Ni2Al3 (space group P-3m1), substitutional Mn on the Al site (Mn_Al), the lowest of the inequivalent sites / r²SCAN / net Bader charge of manganese 0.51 e / local magnetic moment on Mn 3.82 μB / relaxation volume 1.5 Å³ / nearest Mn–Ni separation 2.47 Å / nearest Mn–Al separation 2.70 Å
manganese interstitial in amorphous InGaZnO4, charge +3, mean over cells' lowest sites / r²SCAN (remark: a learned potential made the glass) / QB(Mn) 1.78 e / total spin magnetic moment 4 μB